Calculated properties

| compound | symmetry | case | functional | remark | result |
|---|---|---|---|---|---|
| Pb2SnCdTe4 | R3m, no. 160 | 10% unlike-species pairs, R3m ordering | PET-OMAD-S (machine-learned potential) | - | ΔE vs. R-3m order 2.295 meV atom⁻¹ |
| Sb2AsTe | C2/m, no. 12 | - | LDA | doubtful: it includes the strain energy of another functional's geometry | ΔE vs. R-3m order 28.38 meV atom⁻¹ |
| ZrTi3S8 | C2/m, no. 12 | - | HSE06+D3 | - | ΔE vs. R-3m order -0.117 meV atom⁻¹ |
| Ba2PdS | Fd-3m | - | PBEsol | - | ΔE vs. R-3m order 0.721 meV atom⁻¹; hole eff. mass (directional harmonic avg.) 0.613 m_e |
| Na2BrI | P4/mmm, no. 123 | 67% unlike-species pairs, P2/m ordering | RPA@r2SCAN | - | ΔE vs. R-3m order 12.36 meV atom⁻¹ |